Relaxed structures from a DFT study of interstitial B at the coincidence interface of C54 TiSi2(001) with N-terminated TiN(111)

They can include metastable forms and reference structures, such as a clean host or a free molecule. Learned potentials proposed many of the starting structures, and made any amorphous part.

A slab (BN76Si80Ti97), relaxed in r2SCAN with the first 59 atoms held:
254
Lattice="11.873 4.1324 0 2.3153 12.3972 0 0 0 33.91" pbc="T T F"
Ti 6.746 12.921 12.448
Ti 1.578 0.713 12.522
Ti 6.043 2.951 12.542
Ti 7.681 5.336 12.515
Ti 4.798 5.538 12.549
Ti 12.162 7.48 12.549
Ti 9.275 7.725 12.517
Ti 6.421 7.929 12.505
Ti 3.5 8.15 12.505
Ti 7.993 10.312 12.549
Ti 5.175 10.5 12.481
Ti 3.167 3.127 12.57
Ti 10.599 5.1 12.567
Ti 1.856 5.755 12.616
Ti 10.864 10.109 12.579
Ti 2.295 10.737 12.608
Ti 12.488 12.507 12.615
Ti 9.603 12.75 12.583
Ti 11.27 15.127 12.567
N 4.554 2.164 13.589
N 1.678 2.338 13.645
N 10.671 6.753 13.614
N 7.794 7.007 13.595
N 2.052 7.411 13.627
N 6.182 4.607 13.705
N 6.521 9.55 13.667
N 10.901 11.841 13.749
N 5.36 12.186 13.702
N 9.073 4.479 13.825
N 9.327 9.389 13.814
N 3.772 9.729 13.78
N 8.017 12.063 13.768
N 2.46 12.357 13.805
N 9.78 14.42 13.758
N 12.162 9.112 13.855
N 12.675 14.261 13.866
N 3.288 4.793 14.218
N 4.884 7.175 14.187
Si 6.691 12.444 15.05
Si 4.202 8.616 15.145
Ti 4.228 11.303 15.128
Ti 9.151 11.1 15.164
Ti 4.386 2.995 15.349
Si 9.044 5.598 15.298
Si 4.327 5.831 15.348
Ti 6.818 7.095 15.321
Ti 11.35 15.359 15.311
Si 1.913 1.937 15.376
Si 6.701 4.378 15.406
Ti 11.506 7.205 15.37
Si 9.211 8.439 15.38
Si 6.61 9.917 15.395
Si 11.436 12.152 15.444
Si 13.279 13.705 15.445
Si 9.079 14.273 15.39
Si 11.72 4.642 15.452
Ti 1.909 7.104 15.523
Si 11.635 9.757 15.483
Si 2.072 4.324 15.581
N 0.057 0.026 6.519
N 4.558 2.206 6.512
N 1.672 2.425 6.52
N 9.057 4.37 6.523
N 6.173 4.591 6.523
N 3.288 4.813 6.53
N 10.67 6.77 6.522
N 7.788 6.981 6.512
N 4.901 7.196 6.518
N 2.019 7.417 6.542
N 12.283 9.168 6.538
N 9.409 9.379 6.518
N 6.522 9.592 6.503
N 3.632 9.807 6.517
N 11.026 11.769 6.539
N 8.145 11.99 6.509
N 5.254 12.208 6.5
N 12.634 14.158 6.536
N 9.763 14.379 6.526
Ti 3.053 1.476 7.331
Ti 12.047 5.822 7.349
Ti 9.166 6.039 7.343
Ti 6.284 6.261 7.342
Ti 7.902 8.651 7.332
Ti 5.017 8.867 7.333
Ti 9.516 11.044 7.348
Ti 6.636 11.263 7.318
Ti 3.754 11.476 7.332
Ti 8.251 13.658 7.337
Ti 7.55 3.651 7.351
Ti 4.667 3.869 7.351
Ti 1.787 4.086 7.361
Ti 3.4 6.478 7.363
Ti 10.783 8.431 7.354
Ti 2.137 9.083 7.37
Ti 12.395 10.827 7.383
Ti 11.133 13.433 7.368
Ti 12.748 15.825 7.355
N 1.559 0.751 8.874
N 6.064 2.924 8.876
N 3.172 3.152 8.881
N 10.56 5.099 8.886
N 7.687 5.311 8.88
N 4.786 5.532 8.894
N 1.904 5.752 8.906
N 12.167 7.501 8.886
N 9.288 7.712 8.881
N 6.401 7.917 8.867
N 3.519 8.138 8.885
N 10.9 10.106 8.91
N 8.028 10.32 8.868
N 5.136 10.54 8.858
N 2.256 10.748 8.89
N 12.513 12.495 8.912
N 9.646 12.714 8.891
N 6.759 12.938 8.865
N 11.266 15.103 8.9
Ti 4.561 2.233 10.02
Ti 1.671 2.425 10.042
Ti 9.066 4.372 10.035
Ti 10.676 6.762 10.038
Ti 7.778 6.968 10.024
Ti 4.897 7.191 10.023
Ti 9.405 9.376 10.03
Ti 6.518 9.589 10.017
Ti 3.638 9.8 10.036
Ti 8.146 11.988 10.008
Ti 5.25 12.2 9.986
Ti 9.763 14.391 10.037
Ti 6.174 4.596 10.07
Ti 3.294 4.816 10.069
Ti 2.022 7.402 10.095
Ti 12.289 9.165 10.065
Ti 11.026 11.773 10.092
Ti 2.378 12.409 10.06
Ti 12.65 14.152 10.068
N 6.644 11.252 11.228
N 3.058 1.486 11.259
N 7.57 3.651 11.299
N 4.665 3.881 11.309
N 1.793 4.09 11.32
N 12.067 5.813 11.29
N 9.186 6.041 11.294
N 6.272 6.252 11.291
N 3.397 6.466 11.327
N 10.784 8.451 11.298
N 7.893 8.651 11.267
N 5.026 8.847 11.256
N 2.135 9.08 11.327
N 9.499 11.059 11.322
N 3.772 11.46 11.295
N 11.129 13.45 11.332
N 8.259 13.67 11.264
N 12.772 15.82 11.328
N 12.389 10.828 11.353
Ti 3.094 9.138 17.376
Ti 7.901 9.152 17.424
Si 3.06 11.843 17.437
Si 7.861 11.905 17.4
Ti 5.543 13.336 17.386
Ti 10.284 5.031 17.454
Ti 5.526 5.073 17.514
Si 3.236 6.423 17.542
Si 5.496 7.813 17.497
Si 10.289 10.531 17.522
Si 5.514 10.649 17.457
Ti 10.239 13.292 17.459
Si 12.643 14.758 17.527
Si 5.582 2.333 17.589
Si 0.863 2.354 17.595
Si 3.187 3.643 17.583
Si 7.849 3.641 17.561
Si 7.983 6.445 17.556
Si 10.257 7.738 17.561
Ti 12.712 9.173 17.666
Si 12.58 11.855 17.702
Si 7.968 10.562 19.534
Ti 0.804 0.85 19.596
Si 10.191 3.678 19.647
Si 10.337 6.414 19.634
Si 7.874 7.784 19.62
Ti 5.529 9.217 19.624
Si 3.189 10.547 19.573
Si 5.443 11.93 19.562
Ti 7.848 13.28 19.645
Si 3.201 2.284 19.725
Si 0.829 3.57 19.746
Si 5.455 3.631 19.712
Ti 3.182 5.043 19.656
Ti 7.889 5.052 19.722
Si 5.526 6.516 19.682
Si 3.153 7.781 19.655
Ti 10.323 9.162 19.655
Si 10.256 11.9 19.662
Ti 12.628 13.351 19.701
Si 10.233 14.71 19.688
Si 12.759 10.6 19.786
Ti 6.782 11.203 21.629
Si 11.419 5.49 21.667
Si 11.579 8.618 21.739
Si 2.148 8.67 21.709
Ti 13.763 15.324 21.73
Si 2.018 5.477 21.823
Si 6.638 5.836 21.816
Ti 9.097 7.121 21.758
Si 6.793 8.565 21.762
Si 9.105 9.833 21.76
Si 4.33 9.996 21.789
Si 4.23 12.56 21.755
Si 9.07 12.601 21.785
Si 6.499 13.71 21.803
Si 11.378 14.056 21.846
Ti 6.673 3.015 21.902
Si 9.102 4.401 21.892
Si 4.386 4.585 21.866
Ti 11.486 11.232 21.902
Ti 1.933 2.909 22.035
Ti 4.315 7.215 22.021
Si 4.311 2.839 23.517
Si 11.147 7.006 23.45
Si 1.776 7.17 23.506
Si 6.839 4.68 23.864
Si 9.125 8.575 23.896
Si 7.097 9.918 23.86
Ti 9.327 11.191 23.948
Ti 5.415 11.974 23.91
Si 11.425 12.764 23.945
Si 9.148 13.799 23.866
Si 14.123 16.451 23.923
Si 9.02 5.791 23.979
Ti 6.772 7.3 23.983
Si 4.881 9.154 23.983
Si 11.693 9.723 24.043
Si 13.68 14.038 24.035
Ti 2.968 4.934 24.169
Ti 11.372 15.485 24.164
Si 1.016 3.431 24.945
Ti 3.231 7.885 25.406
Ti 5.886 3.121 25.516
Si 5.04 5.697 25.457
Si 7.592 12.75 25.499
Si 3.701 10.362 25.613
Ti 11.003 5.645 25.691
Si 3.696 12.695 25.794
Ti 10.625 8.501 25.993
Ti 7.536 5.492 26.121
Si 8.184 7.982 26.056
Si 12.671 12.558 26.131
Ti 10.15 13.185 26.084
Si 10.986 10.849 26.388
Ti 13.126 15.156 26.366
Si 8.624 10.657 26.453
Si 8.176 3.13 26.822
B 9.487 4.583 26.873
Si 9.484 6.589 27.48

A slab (N76Si80Ti97), relaxed in r2SCAN with the first 59 atoms held:
253
Lattice="11.873 4.1324 0 2.3153 12.3972 0 0 0 33.91" pbc="T T F"
Ti 6.746 12.921 12.448
Ti 1.578 0.713 12.522
Ti 6.043 2.951 12.542
Ti 7.681 5.336 12.515
Ti 4.798 5.538 12.549
Ti 12.162 7.48 12.549
Ti 9.275 7.725 12.517
Ti 6.421 7.929 12.505
Ti 3.5 8.15 12.505
Ti 7.993 10.312 12.549
Ti 5.175 10.5 12.481
Ti 3.167 3.127 12.57
Ti 10.599 5.1 12.567
Ti 1.856 5.755 12.616
Ti 10.864 10.109 12.579
Ti 2.295 10.737 12.608
Ti 12.488 12.507 12.615
Ti 9.603 12.75 12.583
Ti 11.27 15.127 12.567
N 4.554 2.164 13.589
N 1.678 2.338 13.645
N 10.671 6.753 13.614
N 7.794 7.007 13.595
N 2.052 7.411 13.627
N 6.182 4.607 13.705
N 6.521 9.55 13.667
N 10.901 11.841 13.749
N 5.36 12.186 13.702
N 9.073 4.479 13.825
N 9.327 9.389 13.814
N 3.772 9.729 13.78
N 8.017 12.063 13.768
N 2.46 12.357 13.805
N 9.78 14.42 13.758
N 12.162 9.112 13.855
N 12.675 14.261 13.866
N 3.288 4.793 14.218
N 4.884 7.175 14.187
Si 6.691 12.444 15.05
Si 4.202 8.616 15.145
Ti 4.228 11.303 15.128
Ti 9.151 11.1 15.164
Ti 4.386 2.995 15.349
Si 9.044 5.598 15.298
Si 4.327 5.831 15.348
Ti 6.818 7.095 15.321
Ti 11.35 15.359 15.311
Si 1.913 1.937 15.376
Si 6.701 4.378 15.406
Ti 11.506 7.205 15.37
Si 9.211 8.439 15.38
Si 6.61 9.917 15.395
Si 11.436 12.152 15.444
Si 13.279 13.705 15.445
Si 9.079 14.273 15.39
Si 11.72 4.642 15.452
Ti 1.909 7.104 15.523
Si 11.635 9.757 15.483
Si 2.072 4.324 15.581
N 0.057 0.026 6.519
N 4.558 2.206 6.512
N 1.672 2.425 6.52
N 9.057 4.37 6.523
N 6.173 4.59 6.523
N 3.288 4.813 6.53
N 10.67 6.77 6.522
N 7.788 6.981 6.512
N 4.901 7.196 6.518
N 2.019 7.417 6.542
N 12.283 9.168 6.538
N 9.409 9.379 6.518
N 6.522 9.592 6.503
N 3.632 9.807 6.517
N 11.026 11.769 6.539
N 8.145 11.99 6.509
N 5.254 12.208 6.5
N 12.634 14.158 6.536
N 9.763 14.379 6.526
Ti 3.053 1.476 7.331
Ti 12.047 5.822 7.35
Ti 9.166 6.039 7.343
Ti 6.284 6.261 7.342
Ti 7.902 8.651 7.332
Ti 5.017 8.867 7.333
Ti 9.516 11.044 7.348
Ti 6.636 11.263 7.318
Ti 3.754 11.476 7.332
Ti 8.251 13.658 7.337
Ti 7.55 3.651 7.351
Ti 4.666 3.869 7.351
Ti 1.787 4.086 7.361
Ti 3.4 6.478 7.363
Ti 10.783 8.431 7.354
Ti 2.137 9.083 7.37
Ti 12.395 10.826 7.383
Ti 11.133 13.433 7.368
Ti 12.748 15.825 7.355
N 1.559 0.751 8.874
N 6.064 2.924 8.876
N 3.172 3.153 8.881
N 10.56 5.099 8.886
N 7.687 5.311 8.88
N 4.786 5.532 8.894
N 1.904 5.752 8.906
N 12.167 7.501 8.886
N 9.288 7.712 8.881
N 6.401 7.917 8.867
N 3.519 8.138 8.885
N 10.9 10.106 8.91
N 8.028 10.32 8.868
N 5.136 10.54 8.858
N 2.256 10.748 8.89
N 12.513 12.495 8.912
N 9.646 12.714 8.892
N 6.759 12.938 8.865
N 11.266 15.103 8.901
Ti 4.561 2.233 10.02
Ti 1.671 2.424 10.042
Ti 9.066 4.372 10.035
Ti 10.676 6.762 10.038
Ti 7.778 6.968 10.024
Ti 4.897 7.191 10.023
Ti 9.405 9.376 10.03
Ti 6.517 9.589 10.017
Ti 3.638 9.8 10.036
Ti 8.146 11.988 10.008
Ti 5.25 12.2 9.986
Ti 9.763 14.391 10.036
Ti 6.174 4.595 10.07
Ti 3.294 4.816 10.069
Ti 2.022 7.401 10.095
Ti 12.288 9.165 10.065
Ti 11.026 11.773 10.091
Ti 2.378 12.409 10.06
Ti 12.65 14.152 10.068
N 6.644 11.252 11.228
N 3.058 1.486 11.259
N 7.57 3.651 11.299
N 4.665 3.881 11.309
N 1.793 4.09 11.321
N 12.067 5.813 11.29
N 9.186 6.041 11.294
N 6.272 6.252 11.291
N 3.397 6.466 11.327
N 10.784 8.451 11.298
N 7.893 8.651 11.267
N 5.026 8.847 11.256
N 2.135 9.08 11.327
N 9.499 11.059 11.322
N 3.772 11.46 11.295
N 11.129 13.45 11.332
N 8.259 13.67 11.264
N 12.772 15.82 11.328
N 12.388 10.828 11.353
Ti 3.097 9.148 17.374
Ti 7.901 9.152 17.428
Si 3.062 11.855 17.45
Si 7.865 11.902 17.406
Ti 5.544 13.338 17.393
Ti 10.285 5.036 17.461
Ti 5.527 5.074 17.512
Si 3.235 6.421 17.529
Si 5.502 7.815 17.502
Si 10.287 10.527 17.52
Si 5.515 10.651 17.463
Ti 10.244 13.292 17.457
Si 12.648 14.77 17.52
Si 5.583 2.331 17.589
Si 0.868 2.353 17.602
Si 3.188 3.642 17.579
Si 7.852 3.638 17.562
Si 7.987 6.451 17.557
Si 10.258 7.738 17.565
Ti 12.715 9.175 17.662
Si 12.585 11.853 17.694
Si 7.97 10.557 19.547
Ti 0.791 0.864 19.622
Ti 3.182 5.047 19.639
Si 3.171 7.779 19.616
Si 7.888 7.784 19.636
Ti 5.535 9.218 19.631
Si 3.192 10.553 19.584
Si 5.449 11.935 19.573
Ti 7.851 13.276 19.646
Si 3.196 2.292 19.724
Si 5.457 3.626 19.712
Si 10.189 3.676 19.651
Ti 7.885 5.055 19.71
Si 10.342 6.426 19.653
Si 5.538 6.51 19.678
Ti 10.33 9.159 19.656
Si 10.266 11.889 19.651
Ti 12.623 13.354 19.673
Si 10.238 14.707 19.689
Si 0.815 3.58 19.751
Si 12.744 10.595 19.782
Si 2.162 8.67 21.632
Ti 6.785 11.206 21.65
Si 11.415 5.529 21.728
Si 4.246 12.592 21.743
Ti 13.769 15.345 21.736
Si 9.085 4.385 21.85
Si 4.388 4.592 21.829
Si 1.996 5.463 21.796
Si 6.653 5.835 21.823
Ti 9.106 7.093 21.797
Si 11.533 8.538 21.763
Si 6.804 8.567 21.777
Si 9.115 9.813 21.764
Si 4.36 10.002 21.82
Si 9.09 12.581 21.776
Si 6.492 13.721 21.799
Si 11.395 13.996 21.844
Ti 6.67 2.999 21.903
Ti 11.493 11.223 21.91
Ti 1.939 2.907 22.049
Ti 4.318 7.224 21.961
Si 1.815 7.182 23.432
Si 4.354 2.857 23.491
Si 11.097 6.865 23.651
Si 6.707 4.713 23.898
Si 9.144 8.545 23.901
Si 1.932 9.822 23.863
Si 7.087 9.946 23.885
Ti 9.413 11.162 23.937
Ti 5.22 11.88 23.92
Si 9.196 13.741 23.853
Si 11.512 4.068 23.984
Si 8.922 5.696 23.995
Ti 6.753 7.308 24.01
Si 4.858 9.117 24.019
Si 11.726 9.704 23.998
Ti 11.318 15.399 24.022
Ti 3.068 4.99 24.113
Si 11.57 12.796 24.091
Si 1.109 3.561 24.79
Ti 3.205 7.752 25.402
Si 7.499 12.817 25.429
Ti 5.922 3.059 25.497
Si 5.088 5.661 25.559
Si 3.609 10.198 25.684
Ti 10.739 8.283 25.91
Si 3.318 12.503 25.93
Ti 10.343 5.005 26.047
Si 8.127 8.222 26.101
Ti 10.114 13.145 26.137
Ti 12.923 14.522 26.147
Ti 7.586 5.581 26.163
Si 8.444 10.734 26.374
Si 10.808 10.675 26.401
Si 12.647 12.091 26.437
Si 8.368 3.224 26.619
Si 9.389 6.862 27.496

A slab (BN76Si80Ti97), relaxed in r2SCAN with the first 59 atoms held:
254
Lattice="11.873 4.1324 0 2.3153 12.3972 0 0 0 33.91" pbc="T T F"
Ti 6.746 12.921 12.448
Ti 1.578 0.713 12.522
Ti 6.043 2.951 12.542
Ti 7.681 5.336 12.515
Ti 4.798 5.538 12.549
Ti 12.162 7.48 12.549
Ti 9.275 7.725 12.517
Ti 6.421 7.929 12.505
Ti 3.5 8.15 12.505
Ti 7.993 10.312 12.549
Ti 5.175 10.5 12.481
Ti 3.167 3.127 12.57
Ti 10.599 5.1 12.567
Ti 1.856 5.755 12.616
Ti 10.864 10.109 12.579
Ti 2.295 10.737 12.608
Ti 12.488 12.507 12.615
Ti 9.603 12.75 12.583
Ti 11.27 15.127 12.567
N 4.554 2.164 13.589
N 1.678 2.338 13.645
N 10.671 6.753 13.614
N 7.794 7.007 13.595
N 2.052 7.411 13.627
N 6.182 4.607 13.705
N 6.521 9.55 13.667
N 10.901 11.841 13.749
N 5.36 12.186 13.702
N 9.073 4.479 13.825
N 9.327 9.389 13.814
N 3.772 9.729 13.78
N 8.017 12.063 13.768
N 2.46 12.357 13.805
N 9.78 14.42 13.758
N 12.162 9.112 13.855
N 12.675 14.261 13.866
N 3.288 4.793 14.218
N 4.884 7.175 14.187
Si 6.691 12.444 15.05
Si 4.202 8.616 15.145
Ti 4.228 11.303 15.128
Ti 9.151 11.1 15.164
Ti 4.386 2.995 15.349
Si 9.044 5.598 15.298
Si 4.327 5.831 15.348
Ti 6.818 7.095 15.321
Ti 11.35 15.359 15.311
Si 1.913 1.937 15.376
Si 6.701 4.378 15.406
Ti 11.506 7.205 15.37
Si 9.211 8.439 15.38
Si 6.61 9.917 15.395
Si 11.436 12.152 15.444
Si 13.279 13.705 15.445
Si 9.079 14.273 15.39
Si 11.72 4.642 15.452
Ti 1.909 7.104 15.523
Si 11.635 9.757 15.483
Si 2.072 4.324 15.581
N 0.057 0.026 6.519
N 4.558 2.206 6.512
N 1.672 2.425 6.52
N 9.057 4.37 6.523
N 6.173 4.59 6.523
N 3.288 4.813 6.53
N 10.67 6.77 6.522
N 7.788 6.981 6.512
N 4.9 7.196 6.518
N 2.019 7.417 6.542
N 12.283 9.168 6.538
N 9.409 9.379 6.518
N 6.522 9.592 6.503
N 3.632 9.807 6.517
N 11.026 11.769 6.539
N 8.145 11.99 6.509
N 5.254 12.208 6.5
N 12.634 14.158 6.536
N 9.763 14.379 6.526
Ti 3.053 1.476 7.331
Ti 12.047 5.822 7.349
Ti 9.166 6.039 7.343
Ti 6.284 6.261 7.342
Ti 7.902 8.651 7.332
Ti 5.017 8.867 7.333
Ti 9.516 11.044 7.348
Ti 6.636 11.263 7.318
Ti 3.754 11.476 7.332
Ti 8.251 13.658 7.337
Ti 7.55 3.651 7.351
Ti 4.666 3.869 7.351
Ti 1.787 4.086 7.361
Ti 3.4 6.478 7.363
Ti 10.783 8.431 7.354
Ti 2.137 9.083 7.37
Ti 12.395 10.826 7.383
Ti 11.133 13.433 7.368
Ti 12.748 15.825 7.355
N 1.559 0.751 8.874
N 6.064 2.924 8.876
N 3.172 3.152 8.881
N 10.56 5.099 8.886
N 7.687 5.312 8.88
N 4.786 5.532 8.894
N 1.904 5.752 8.906
N 12.167 7.501 8.886
N 9.288 7.712 8.881
N 6.401 7.917 8.867
N 3.519 8.138 8.885
N 10.9 10.106 8.91
N 8.028 10.32 8.868
N 5.136 10.54 8.857
N 2.256 10.748 8.89
N 12.513 12.495 8.912
N 9.646 12.714 8.892
N 6.759 12.938 8.865
N 11.266 15.103 8.901
Ti 4.561 2.233 10.02
Ti 1.671 2.424 10.042
Ti 9.066 4.372 10.035
Ti 10.677 6.762 10.038
Ti 7.778 6.968 10.023
Ti 4.897 7.191 10.023
Ti 9.405 9.376 10.03
Ti 6.518 9.589 10.017
Ti 3.638 9.8 10.036
Ti 8.146 11.988 10.008
Ti 5.249 12.2 9.986
Ti 9.764 14.391 10.037
Ti 6.174 4.595 10.07
Ti 3.294 4.816 10.069
Ti 2.022 7.402 10.095
Ti 12.289 9.165 10.065
Ti 11.026 11.773 10.091
Ti 2.378 12.409 10.06
Ti 12.65 14.152 10.068
N 6.644 11.252 11.228
N 3.058 1.486 11.259
N 7.57 3.651 11.299
N 4.665 3.881 11.309
N 1.793 4.09 11.321
N 12.067 5.813 11.29
N 9.186 6.041 11.294
N 6.272 6.252 11.291
N 3.397 6.466 11.327
N 10.784 8.451 11.298
N 7.893 8.651 11.267
N 5.026 8.847 11.256
N 2.135 9.081 11.327
N 9.499 11.059 11.322
N 3.772 11.46 11.295
N 11.129 13.45 11.332
N 8.259 13.67 11.264
N 12.772 15.82 11.328
N 12.388 10.828 11.353
Ti 3.098 9.146 17.378
Ti 7.903 9.158 17.427
Si 3.059 11.845 17.445
Si 7.862 11.911 17.407
Ti 5.544 13.34 17.399
Ti 10.284 5.031 17.456
Ti 5.526 5.077 17.516
Si 3.236 6.423 17.536
Si 5.5 7.819 17.501
Si 10.286 10.541 17.51
Si 5.518 10.647 17.463
Ti 10.242 13.297 17.456
Si 12.649 14.764 17.518
Si 5.585 2.337 17.6
Si 0.862 2.35 17.59
Si 3.189 3.645 17.587
Si 7.848 3.638 17.564
Si 7.986 6.452 17.554
Si 10.258 7.737 17.552
Ti 12.716 9.177 17.663
Si 12.585 11.856 17.697
Si 7.971 10.566 19.549
Ti 0.798 0.859 19.605
Si 10.19 3.667 19.642
Si 10.334 6.42 19.627
Si 3.179 7.781 19.633
Si 7.873 7.787 19.625
Ti 5.542 9.219 19.637
Ti 10.322 9.168 19.626
Si 3.199 10.551 19.589
Si 5.466 11.928 19.571
Si 10.255 11.899 19.649
Si 3.211 2.285 19.738
Si 0.845 3.573 19.729
Si 5.451 3.631 19.733
Ti 3.191 5.055 19.659
Ti 7.873 5.062 19.712
Si 5.535 6.524 19.686
Ti 7.85 13.28 19.664
Ti 12.623 13.354 19.681
Si 10.23 14.711 19.698
Si 12.76 10.603 19.778
Si 2.159 8.672 21.65
Si 11.393 5.507 21.687
Si 11.583 8.63 21.672
Si 9.123 9.83 21.743
Ti 6.792 11.199 21.665
Si 4.272 12.566 21.7
Ti 13.772 15.355 21.741
Si 9.095 4.356 21.806
Si 2.025 5.454 21.837
Si 6.63 5.857 21.835
Ti 9.123 7.088 21.753
Si 6.824 8.564 21.799
Si 4.368 9.988 21.825
Si 9.095 12.577 21.797
Si 6.5 13.718 21.849
Ti 6.666 3.012 21.943
Si 4.367 4.606 21.878
Ti 11.495 11.261 21.889
Si 11.39 13.998 21.855
Ti 1.927 2.866 22.038
Ti 4.318 7.222 22.006
Si 11.232 7.09 23.418
Si 4.31 2.908 23.526
Si 1.821 7.177 23.462
Si 6.757 4.722 23.9
Si 8.993 5.685 23.927
Si 9.155 8.533 23.88
Si 11.769 9.717 23.925
Si 1.931 9.85 23.881
Si 7.117 9.943 23.895
Ti 5.223 11.921 23.906
Si 9.193 13.714 23.889
Si 11.401 4.049 23.999
Si 4.868 9.145 24.041
Ti 9.452 11.123 23.967
Ti 11.275 15.411 24.04
Ti 6.828 7.34 24.09
Si 11.582 12.791 24.099
Ti 2.731 4.847 24.264
Si 1.196 2.705 24.895
Si 4.958 5.641 25.404
B 8.997 7.133 25.424
Ti 3.197 7.802 25.422
Ti 5.925 3.051 25.495
Si 7.5 12.825 25.477
Si 3.618 10.323 25.642
Si 0.969 0.337 25.825
Ti 10.909 8.283 25.78
Ti 10.281 5.147 26.045
Ti 7.464 5.583 26.159
Ti 10.175 13.165 26.169
Ti 12.932 14.584 26.159
Si 10.846 10.659 26.425
Si 8.511 10.832 26.433
Si 7.752 8.421 26.499
Si 12.659 12.133 26.45
Si 8.358 3.274 26.644
Si 9.347 7.03 27.473
